{"formula": "amorphous SiO2 surface bearing 4.1 OH groups per nm²", "case": "reaction Ru(PhEt)(Et-chd) → Ru(PhEt)* + Et-chd (Ru(PhEt)(Et-chd) = (1-ethyl-1,4-cyclohexadiene)(ethylbenzene)ruthenium) at a full inhibitor layer of (dimethylamino)trimethylsilane (bound by SiMe3(NMe2) + H* → SiC3H9* + C2H7N; 2.8 per nm²), 1.45 nm² surface unit cell, gas-phase pressure of 10 Pa", "xc": "transition-state theory on optB88-vdW//r2SCAN+rVV10", "remark": "not checked against measurements; a higher saddle may lie on the way; crowded by its periodic images; from a constrained structure, not a true saddle; one patch of a glass that a learned potential made; the constraint may raise the top; the slab has a lower form; the true top may be higher; with estimated vibrations", "log10 of the first-order rate constant for reaction of the adsorbed species, in s⁻¹, at 250 °C": -24.1}
{"formula": "Cu(111) (clean surface)", "case": "reaction [C2F3O2]* + HfCl4 → Cl* + [C2F3O2]HfCl3* at a full inhibitor layer of CF3COOH (bound by CF3COOH → C2O2F3* + ½ H2; 6.1 per nm²), less one molecule per cell,, 1.48 nm² surface unit cell, gas-phase pressure of 10 Pa", "xc": "transition-state theory on optB88-vdW//r2SCAN+rVV10", "remark": "not checked against measurements; from a constrained structure, not a true saddle; the top may be a constrained point on the way into the layer; with estimated vibrations", "log10 of the first-order rate constant for reaction of the adsorbed species, in s⁻¹, at 250 °C": 7.9}
{"formula": "a-HfO2 (6.7 OH nm⁻²) bearing Mo(cht)(CO)2* from Mo(cht)(CO)3 → Mo(cht)(CO)2* + CO", "case": "reaction Mo(cht)(CO)2* + H2 → MoH(CO)2(cht·H)*, 1.19 nm² surface unit cell, gas-phase pressure of 10 Pa", "xc": "transition-state theory on optB88-vdW//r2SCAN+rVV10", "remark": "not checked against measurements; a barrierless path may exist; a lower path may exist; one patch of a glass that a learned potential made; the precursor's own reaction is doubtful; the reference surface relaxed to a lower form; the saddle may be that of another motion; the surface rearranged as it relaxed", "log10 of the first-order rate constant for reaction of the adsorbed species, in s⁻¹, at 250 °C": -2.3}
{"formula": "W(110) (clean surface)", "case": "reaction Mo(NMe2)4 → Mo(NMe2)3* + NMe2* (Mo(NMe2)4 = tetrakis(dimethylamido)molybdenum) at a full inhibitor layer of aniline (bound by aniline → C6H6N* + ½ H2; 2.7 per nm²), less one molecule per cell,, 1.48 nm² surface unit cell, gas-phase pressure of 10 Pa", "xc": "transition-state theory on rev-vdW-DF2//r2SCAN+rVV10", "remark": "not checked against measurements; a higher saddle may lie on the way; its electronic state is in doubt; with estimated vibrations", "log10 of the first-order rate constant for reaction of the adsorbed species, in s⁻¹, at 250 °C": -5.3}
{"formula": "clean TiN(100) surface", "case": "reaction [C3H7O]* + MoO2Cl2 → Cl* + [C3H7O]MoO2Cl at a full inhibitor layer of isopropanol (bound by iPrOH → C3H7O* + ½ H2; 5.0 per nm²), 1.78 nm² surface unit cell, gas-phase pressure of 10 Pa", "xc": "transition-state theory on optB88-vdW//r2SCAN+rVV10", "remark": "not checked against measurements; from a constrained structure, not a true saddle; its electronic state is in doubt; the adsorbed precursor is ionized, so this holds only at about one per cell; the products lie above the transition state; the top may be a constrained point on the way into the layer; with estimated vibrations", "log10 of the first-order rate constant for reaction of the adsorbed species, in s⁻¹, at 400 °C": 0.7}
{"formula": "Ru(0001) (clean surface)", "case": "reaction HfCp2Me2 → C12H15Hf* + H* (by C-H scission; HfCp2Me2 = bis(cyclopentadienyl)dimethylhafnium) at a full inhibitor layer of butanal (bound by butanal → C4H7O* + ½ H2; 3.8 per nm²), 1.57 nm² surface unit cell, gas-phase pressure of 10 Pa", "xc": "transition-state theory on rev-vdW-DF2//r2SCAN+rVV10", "remark": "not checked against measurements; the inhibitors move aside, over an unknown barrier; with estimated vibrations", "log10 of the first-order rate constant for reaction of the adsorbed species, in s⁻¹, at 250 °C": -6.7}
{"formula": "amorphous Al2O3 with 7.2 OH per nm²", "case": "reaction [C5H7O2]* + Hf(NMe2)4 → NMe2* + [C5H7O2]Hf(NMe2)3* (Hf(NMe2)4 = tetrakis(dimethylamido)hafnium) at a full inhibitor layer of acetylacetone (enol) (bound by Hacac + OH* → C5H7O2* + H2O; 3.6 per nm²), 1.11 nm² cell, gas at 10 Pa", "xc": "transition-state theory on HSE06-D3(BJ)//r2SCAN+rVV10", "remark": "not checked against measurements; from a constrained structure, not a true saddle; one patch of a glass that a learned potential made; the slab has a lower form; the top may be a constrained point on the way into the layer; with estimated vibrations", "log10 of the first-order rate constant for reaction of the adsorbed species, in s⁻¹, at 250 °C": -10.9}
{"formula": "Mo(110) with a (2×1) overlayer of 0.5 ML O in threefold hollow sites", "case": "reaction Ru(EtCp)2 → C14H17Ru* + H* (by C-H scission, with the H going to the surface's O; Ru(EtCp)2 = bis(ethylcyclopentadienyl)ruthenium), 1.12 nm² surface unit cell, gas-phase pressure of 10 Pa", "xc": "transition-state theory on optB88-vdW//r2SCAN+rVV10", "remark": "r2SCAN+rVV10 missed its lab check on sticking probabilities; crowded by its periodic images; with estimated vibrations", "log10 of the first-order rate constant for reaction of the adsorbed species, in s⁻¹, at 250 °C": 8.0}